First-principles data

| formula | system | functional | remark | result |
|---|---|---|---|---|
| 4H-SiC (P63mc) with Al on 2.78% of the Si sites (1.3×10²¹ cm⁻³) | periodic array of neutral dopants, site beside 4 C (hexagonal), at the undoped r2SCAN lattice, site symmetry 3m, no spin-orbit coupling | HSE06 on r²SCAN geometries | not checked against measurements; another form is close in energy, and other methods may prefer it | energy shift on doping of the lowest component of the split conduction band minimum 0.056 eV; spectral weight carried by the lowest level arising from the conduction-band-edge splitting 92 %; energy of the second-lowest split conduction-band-edge level in the doped crystal relative to the undoped edge 0.226 eV; spectral weight of the second-lowest level of the split conduction band edge 7 % |
| heavily arsenic-doped 4H-SiC (P6_3mc) with 0.781% carbon-site substitution (3.8×10²⁰ cm⁻³) | ordered neutral h-site dopants, 4 Si neighbors, undoped-host lattice (r2SCAN), site sym. 3m, w/o SOC | LAK on r²SCAN geometries | not checked against measurements; another form is close in energy, and other methods may prefer it | energy shift on doping of the lowest component of the split conduction band minimum -0.216 eV; spectral weight carried by the lowest level arising from the conduction-band-edge splitting 24 %; energy of the second-lowest split conduction-band-edge level in the doped crystal relative to the undoped edge -0.011 eV; spectral weight of the second-lowest level of the split conduction band edge 72 % |
| 3C-SiC crystal (F-43m) with 1.5×10²¹ indium atoms per cubic centimeter incorporated on 3.12% of its carbon sites | neutral dopants on a regular lattice, r2SCAN cell of the dopant-free crystal, SOC off | TASK on r²SCAN geometries | not checked against measurements; the conduction band edge is ill-defined | shift due to doping of the lowest-lying minority-spin state of the split conduction band minimum (CBM) -0.326 eV; spectral wt. (lowest CB-edge sublevel, minority spin) 29 %; doping-induced energy shift of the second-lowest CBM sublevel, minority spin 0.201 eV; CBM spectral weight in the second lowest of its split levels (minority spin) 64 % |
| InAs (F-43m) with Ge on 6.25% of the In sites (1.1×10²¹ cm⁻³) | periodic array of neutral dopants, at the undoped r2SCAN+rVV10 lattice, no spin-orbit coupling | HSE06 on r²SCAN geometries | not checked against measurements | energy shift on doping of the lowest component of the split conduction band minimum -0.295 eV; spectral weight carried by the lowest level arising from the conduction-band-edge splitting 90 %; energy of the second-lowest split conduction-band-edge level in the doped crystal relative to the undoped edge 1.598 eV; spectral weight of the second-lowest level of the split conduction band edge 8 % |
| InP (F-43m) with Si on 3.7% of the In sites (7.3×10²⁰ cm⁻³) | periodic array of neutral dopants, at the undoped r2SCAN+rVV10 lattice, no spin-orbit coupling | TASK on r²SCAN geometries | not checked against measurements | energy shift on doping of the lowest component of the split conduction band minimum -0.256 eV; spectral weight carried by the lowest level arising from the conduction-band-edge splitting 73 %; energy of the second-lowest split conduction-band-edge level in the doped crystal relative to the undoped edge 0.356 eV; spectral weight of the second-lowest level of the split conduction band edge 25 % |
| 3C-SiC crystal (F-43m) with 1.5×10²¹ nitrogen atoms per cubic centimeter incorporated on 3.12% of its carbon sites | neutral dopants on a regular lattice, r2SCAN cell of the dopant-free crystal, SOC off | r²SCAN | not checked against measurements | energy shift on doping of the lowest component of the split conduction band minimum -0.178 eV; spectral weight carried by the lowest level arising from the conduction-band-edge splitting 33 %; energy of the second-lowest split conduction-band-edge level in the doped crystal relative to the undoped edge -0.011 eV; spectral weight of the second-lowest level of the split conduction band edge 67 % |
| SiGe (F-43m) with N on 6.25% of the Si sites (1.5×10²¹ cm⁻³) | ordered alloy, periodic array of neutral dopants, at the undoped r2SCAN lattice, no spin-orbit coupling | TASK on r²SCAN geometries | not checked against measurements; the conduction band edge is ill-defined | energy shift on doping of the lowest component of the split conduction band minimum -0.508 eV; spectral weight carried by the lowest level arising from the conduction-band-edge splitting 19 %; energy of the second-lowest split conduction-band-edge level in the doped crystal relative to the undoped edge 0.118 eV; spectral weight of the second-lowest level of the split conduction band edge 73 % |
| silicon (space group Fd-3m) substitutionally doped with carbon to 9.2×10²⁰ atoms/cm³ (1.85 atomic percent) | neutral dopants on a regular lattice, r2SCAN cell of the dopant-free crystal, SOC off | TASK on r²SCAN geometries | not checked against measurements | energy shift on doping of the lowest component of the split conduction band minimum -0.017 eV; spectral weight carried by the lowest level arising from the conduction-band-edge splitting 86 %; energy of the second-lowest split conduction-band-edge level in the doped crystal relative to the undoped edge 0.209 eV; spectral weight of the second-lowest level of the split conduction band edge 10 % |
| heavily boron-doped 4H-SiC (P6_3mc) with 1.56% carbon-site substitution (7.6×10²⁰ cm⁻³) | dopants: neutral and periodic, site: quasi-cubic, neighbors: 4 Si, lattice: undoped r2SCAN, site symmetry: 3m, SOC: off | LAK on r²SCAN geometries | not checked against measurements; another form is close in energy, and other methods may prefer it; its carriers are neither clearly free nor bound | shift due to doping of the lowest-lying minority-spin state of the split conduction band minimum (CBM) 0.020 eV; spectral wt. (lowest CB-edge sublevel, minority spin) 65 %; doping-induced energy shift of the second-lowest CBM sublevel, minority spin 0.086 eV; CBM spectral weight in the second lowest of its split levels (minority spin) 30 % |
| hexagonal SiC (4H, P6₃mc) with 1.3×10²¹ Te atoms/cm³ occupying 2.78% of the C positions | periodic array of neutral dopants, site beside 4 Si (hexagonal), at the undoped r2SCAN lattice, site symmetry m, no spin-orbit coupling | HSE06 on r²SCAN geometries | not checked against measurements; another form is close in energy, and other methods may prefer it; the conduction band edge is ill-defined | energy shift on doping of the lowest component of the split conduction band minimum -0.991 eV; spectral weight carried by the lowest level arising from the conduction-band-edge splitting 27 %; energy of the second-lowest split conduction-band-edge level in the doped crystal relative to the undoped edge -0.091 eV; spectral weight of the second-lowest level of the split conduction band edge 50 %; energy shift due to doping of the third-lowest-lying level of the split conduction band bottom 0.375 eV; spectral weight of the third-lowest level into which the conduction band edge splits 13 % |
| 2H-MoSe2 (P63/mmc) with 12.5% of the Mo atoms replaced by Nb (2.0×10²¹ cm⁻³) | non-SOC calculation, bulk layered phase, ordered array of charge-neutral dopants, undoped lattice constants from r2SCAN+rVV10 | r²SCAN on r²SCAN+rVV10 geometries | not checked against measurements | energy shift on doping of the lowest component of the split conduction band minimum 0.077 eV; spectral weight carried by the lowest level arising from the conduction-band-edge splitting 81 %; energy of the second-lowest split conduction-band-edge level in the doped crystal relative to the undoped edge 0.187 eV; spectral weight of the second-lowest level of the split conduction band edge 12 % |
| hexagonal SiC (4H, P6₃mc) with 1.0×10²¹ Bi atoms/cm³ occupying 2.08% of the Si positions | dopants: neutral and periodic, site: quasi-cubic, neighbors: 4 C, lattice: undoped r2SCAN, site symmetry: 3m, SOC: off | TASK on r²SCAN geometries | not checked against measurements; another form is close in energy, and other methods may prefer it | doping-induced shift of the lowest majority-spin CBM sublevel -0.682 eV; spectral weight of the lowest sublevel of the split conduction band edge (majority spin) 11 %; doping-induced shift of the second-lowest sublevel of the split conduction band edge (majority spin) -0.065 eV; spectral weight of the second-lowest level into which the conduction band edge splits (majority spin) 65 %; shift on doping of the third-lowest level into which the conduction band edge splits (majority spin) 0.088 eV; spectral weight of the third-lowest level into which the conduction band edge splits (majority spin) 19 % |
| 3C-SiC crystal (F-43m) with 1.5×10²¹ aluminum atoms per cubic centimeter incorporated on 3.12% of its carbon sites | neutral dopants on a regular lattice, r2SCAN cell of the dopant-free crystal, SOC off | LAK on r²SCAN geometries | not checked against measurements | shift due to doping of the lowest-lying minority-spin state of the split conduction band minimum (CBM) -0.164 eV; spectral wt. (lowest CB-edge sublevel, minority spin) 30 %; doping-induced energy shift of the second-lowest CBM sublevel, minority spin 0.087 eV; CBM spectral weight in the second lowest of its split levels (minority spin) 66 % |
| germanium (space group Fd-3m) substitutionally doped with carbon to 6.8×10²⁰ atoms/cm³ (1.56 atomic percent) | neutral dopants in a periodic supercell, undoped r2SCAN lattice parameters, without SOC, CBM taken at L | HSE06 on r²SCAN geometries | not checked against measurements | energy shift on doping of the lowest component of the split conduction band minimum -0.557 eV; spectral weight carried by the lowest level arising from the conduction-band-edge splitting 11 %; energy of the second-lowest split conduction-band-edge level in the doped crystal relative to the undoped edge -0.034 eV; spectral weight of the second-lowest level of the split conduction band edge 71 %; energy shift due to doping of the third-lowest-lying level of the split conduction band bottom 0.024 eV; spectral weight of the third-lowest level into which the conduction band edge splits 12 % |
| 4H-SiC (P63mc) with Ge on 6.25% of the Si sites (3.0×10²¹ cm⁻³) | periodic array of neutral dopants, site beside 4 C (hexagonal), at the undoped r2SCAN lattice, site symmetry 3m, no spin-orbit coupling | r²SCAN | not checked against measurements; another form is close in energy, and other methods may prefer it | energy shift on doping of the lowest component of the split conduction band minimum -0.003 eV; spectral weight carried by the lowest level arising from the conduction-band-edge splitting 27 %; energy of the second-lowest split conduction-band-edge level in the doped crystal relative to the undoped edge 0.060 eV; spectral weight of the second-lowest level of the split conduction band edge 58 %; energy shift due to doping of the third-lowest-lying level of the split conduction band bottom 0.229 eV; spectral weight of the third-lowest level into which the conduction band edge splits 13 % |
| 4H-SiC (P63mc) with N on 6.25% of the Si sites (3.0×10²¹ cm⁻³) | periodic array of neutral dopants, site beside 4 C (quasi-cubic), at the undoped r2SCAN lattice, site symmetry m, no spin-orbit coupling | r²SCAN | not checked against measurements; another form is close in energy, and other methods may prefer it | shift due to doping of the lowest-lying minority-spin state of the split conduction band minimum (CBM) 0.022 eV; spectral wt. (lowest CB-edge sublevel, minority spin) 28 %; doping-induced energy shift of the second-lowest CBM sublevel, minority spin 0.140 eV; CBM spectral weight in the second lowest of its split levels (minority spin) 24 %; shift on doping of the third-lowest level into which the conduction band edge splits (minority spin) 0.244 eV; spectral weight of the third-lowest level into which the conduction band edge splits (minority spin) 28 % |
| GaAs (F-43m) at 6.25% Ge occupancy of the Ga site (1.4×10²¹ Ge atoms per cm³) | neutral dopants on a regular lattice, r2SCAN cell of the dopant-free crystal, SOC off | HSE06 on r²SCAN geometries | not checked against measurements | energy shift on doping of the lowest component of the split conduction band minimum -0.295 eV; spectral weight carried by the lowest level arising from the conduction-band-edge splitting 85 %; energy of the second-lowest split conduction-band-edge level in the doped crystal relative to the undoped edge 0.598 eV; spectral weight of the second-lowest level of the split conduction band edge 13 % |
| hexagonal SiC (4H, P6₃mc) with 1.0×10²¹ Bi atoms/cm³ occupying 2.08% of the C positions | ordered neutral h-site dopants, 4 Si neighbors, undoped-host lattice (r2SCAN), site sym. 3m, w/o SOC | r²SCAN | not checked against measurements; another form is close in energy, and other methods may prefer it | energy shift on doping of the lowest component of the split conduction band minimum -0.558 eV; spectral weight carried by the lowest level arising from the conduction-band-edge splitting 19 %; energy of the second-lowest split conduction-band-edge level in the doped crystal relative to the undoped edge -0.126 eV; spectral weight of the second-lowest level of the split conduction band edge 11 %; energy shift due to doping of the third-lowest-lying level of the split conduction band bottom 0.036 eV; spectral weight of the third-lowest level into which the conduction band edge splits 63 % |
| 2H-WS2 (P63/mmc) with 6.25% of the S atoms replaced by Cl (2.3×10²¹ cm⁻³) | non-SOC calculation, bulk layered phase, ordered array of charge-neutral dopants, undoped lattice constants from r2SCAN+rVV10 | r²SCAN on r²SCAN+rVV10 geometries | not checked against measurements | energy shift on doping of the lowest component of the split conduction band minimum -0.426 eV; spectral weight carried by the lowest level arising from the conduction-band-edge splitting 22 %; energy of the second-lowest split conduction-band-edge level in the doped crystal relative to the undoped edge -0.199 eV; spectral weight of the second-lowest level of the split conduction band edge 30 %; energy shift due to doping of the third-lowest-lying level of the split conduction band bottom -0.081 eV; spectral weight of the third-lowest level into which the conduction band edge splits 30 % |
| 2H-MoSe2 (P63/mmc) with 12.5% of the Mo atoms replaced by Re (2.0×10²¹ cm⁻³) | non-SOC calculation, bulk layered phase, ordered array of charge-neutral dopants, undoped lattice constants from r2SCAN+rVV10 | LAK on r²SCAN+rVV10 geometries | not checked against measurements | doping-induced shift of the lowest majority-spin CBM sublevel -0.197 eV; spectral weight of the lowest sublevel of the split conduction band edge (majority spin) 58 %; doping-induced shift of the second-lowest sublevel of the split conduction band edge (majority spin) -0.089 eV; spectral weight of the second-lowest level into which the conduction band edge splits (majority spin) 21 %; shift on doping of the third-lowest level into which the conduction band edge splits (majority spin) 0.006 eV; spectral weight of the third-lowest level into which the conduction band edge splits (majority spin) 8 % |
| Ge (Fd-3m) with Pb on 1.56% of the Ge sites (6.8×10²⁰ cm⁻³) | periodic array of neutral dopants, at the undoped r2SCAN lattice, no spin-orbit coupling, conduction band edge taken at L | r²SCAN | not checked against measurements | energy shift on doping of the lowest component of the split conduction band minimum -0.001 eV; spectral weight carried by the lowest level arising from the conduction-band-edge splitting 74 %; energy of the second-lowest split conduction-band-edge level in the doped crystal relative to the undoped edge 0.054 eV; spectral weight of the second-lowest level of the split conduction band edge 19 % |
| InGaZnO4 (R3m) with W on 25% of the In sites (3.1×10²¹ cm⁻³) | crystal with Ga and Zn in separate layers, periodic array of neutral dopants, at the undoped r2SCAN lattice, no spin-orbit coupling | r²SCAN | not checked against measurements; dopant states pin the Fermi level, so the carrier count is an estimate | doping-induced shift of the lowest majority-spin CBM sublevel 0.017 eV; spectral weight of the lowest sublevel of the split conduction band edge (majority spin) 82 %; doping-induced shift of the second-lowest sublevel of the split conduction band edge (majority spin) 0.629 eV; spectral weight of the second-lowest level into which the conduction band edge splits (majority spin) 15 % |
| bulk GaAs (F-43m) in which 3.7% of the arsenic sites are occupied by carbon (impurity density 8.1×10²⁰ cm⁻³) | neutral dopants on a regular lattice, r2SCAN cell of the dopant-free crystal, SOC off | r²SCAN | not checked against measurements | energy shift on doping of the lowest component of the split conduction band minimum -0.202 eV; spectral weight carried by the lowest level arising from the conduction-band-edge splitting 79 %; energy of the second-lowest split conduction-band-edge level in the doped crystal relative to the undoped edge 0.426 eV; spectral weight of the second-lowest level of the split conduction band edge 19 % |
| 3C polytype of SiC (F-43m) in which nitrogen substitutes for 1.56% of the silicon atoms (7.6×10²⁰ dopants per cm³) | neutral impurities periodically arranged on sites of 3m symmetry, undoped crystal's r2SCAN cell dimensions, no spin-orbit interaction | r²SCAN | not checked against measurements | shift due to doping of the lowest-lying minority-spin state of the split conduction band minimum (CBM) -0.006 eV; spectral wt. (lowest CB-edge sublevel, minority spin) 28 %; doping-induced energy shift of the second-lowest CBM sublevel, minority spin 0.069 eV; CBM spectral weight in the second lowest of its split levels (minority spin) 66 % |
| SiGe (F-43m) at 6.25% N occupancy of the Ge site (1.5×10²¹ N atoms per cm³) | ordered alloy, periodic dopants (q = 0, site sym. 3m), undoped r2SCAN cell, w/o SOC | LAK on r²SCAN geometries | not checked against measurements; another form is close in energy, and other methods may prefer it | shift due to doping of the lowest-lying minority-spin state of the split conduction band minimum (CBM) -0.192 eV; spectral wt. (lowest CB-edge sublevel, minority spin) 51 %; doping-induced energy shift of the second-lowest CBM sublevel, minority spin 0.212 eV; CBM spectral weight in the second lowest of its split levels (minority spin) 31 % |
| C2/m β-Ga2O3 with 8.33% Ge-for-Ga substitution (3.2×10²¹ dopants per cm³) | uncharged dopants in a regular array, each next to 4 oxygen atoms, r2SCAN lattice as before doping, mirror-only site symmetry, SOC ignored | TASK on r²SCAN geometries | not checked against measurements; another form is close in energy, and other methods may prefer it | energy shift on doping of the lowest component of the split conduction band minimum -0.493 eV; spectral weight carried by the lowest level arising from the conduction-band-edge splitting 91 %; energy of the second-lowest split conduction-band-edge level in the doped crystal relative to the undoped edge 1.879 eV; spectral weight of the second-lowest level of the split conduction band edge 8 % |
| 3C polytype of SiC (F-43m) in which arsenic substitutes for 0.926% of the carbon atoms (4.5×10²⁰ dopants per cm³) | neutral dopants on a regular lattice, r2SCAN cell of the dopant-free crystal, SOC off | r²SCAN | not checked against measurements | energy shift on doping of the lowest component of the split conduction band minimum -0.135 eV; spectral weight carried by the lowest level arising from the conduction-band-edge splitting 33 %; energy of the second-lowest split conduction-band-edge level in the doped crystal relative to the undoped edge 0.006 eV; spectral weight of the second-lowest level of the split conduction band edge 67 % |
| Si3Ge (P-4m2) with Te on 12.5% of the Ge sites (1.5×10²¹ cm⁻³) | ordered alloy, periodic array of neutral dopants, at the undoped r2SCAN lattice, no spin-orbit coupling | HSE06 on r²SCAN geometries | not checked against measurements | energy shift on doping of the lowest component of the split conduction band minimum -0.666 eV; spectral weight carried by the lowest level arising from the conduction-band-edge splitting 78 %; energy of the second-lowest split conduction-band-edge level in the doped crystal relative to the undoped edge 0.206 eV; spectral weight of the second-lowest level of the split conduction band edge 19 % |
| P6₃mc phase of ZnO with 2.08% of its zinc atoms replaced by tantalum (8.8×10²⁰ cm⁻³) | neutral impurities periodically arranged on sites of 3m symmetry, undoped crystal's r2SCAN cell dimensions, no spin-orbit interaction | LAK on r²SCAN geometries | not checked against measurements; the conduction band edge is ill-defined | energy shift on doping of the lowest component of the split conduction band minimum -0.554 eV; spectral weight carried by the lowest level arising from the conduction-band-edge splitting 49 %; energy of the second-lowest split conduction-band-edge level in the doped crystal relative to the undoped edge 0.678 eV; spectral weight of the second-lowest level of the split conduction band edge 46 % |
| bulk InAs (F-43m) in which 3.7% of the arsenic sites are occupied by oxygen (impurity density 6.6×10²⁰ cm⁻³) | neutral dopants in a periodic supercell, lattice constants fixed at the undoped r2SCAN+rVV10 values, without SOC | LAK on r²SCAN geometries | not checked against measurements; its carriers are neither clearly free nor bound; the conduction band edge is ill-defined | energy shift on doping of the lowest component of the split conduction band minimum -0.875 eV; spectral weight carried by the lowest level arising from the conduction-band-edge splitting 47 %; energy of the second-lowest split conduction-band-edge level in the doped crystal relative to the undoped edge 0.493 eV; spectral weight of the second-lowest level of the split conduction band edge 48 % |
| Re-doped 2H-MoSe2 (P63/mmc) with 3.12% of Mo sites substituted (5.0×10²⁰ cm⁻³) | non-SOC calculation, bulk layered phase, ordered array of charge-neutral dopants, undoped lattice constants from r2SCAN+rVV10 | r²SCAN on r²SCAN+rVV10 geometries | not checked against measurements | doping-induced shift of the lowest majority-spin CBM sublevel -0.050 eV; spectral weight of the lowest sublevel of the split conduction band edge (majority spin) 89 %; doping-induced shift of the second-lowest sublevel of the split conduction band edge (majority spin) 0.032 eV; spectral weight of the second-lowest level into which the conduction band edge splits (majority spin) 9 % |
| bulk GaAs (F-43m) in which 3.12% of the arsenic sites are occupied by sulfur (impurity density 6.9×10²⁰ cm⁻³) | neutral dopants on a regular lattice, r2SCAN cell of the dopant-free crystal, SOC off | LAK on r²SCAN geometries | not checked against measurements | energy shift on doping of the lowest component of the split conduction band minimum -0.200 eV; spectral weight carried by the lowest level arising from the conduction-band-edge splitting 73 %; energy of the second-lowest split conduction-band-edge level in the doped crystal relative to the undoped edge 0.131 eV; spectral weight of the second-lowest level of the split conduction band edge 25 % |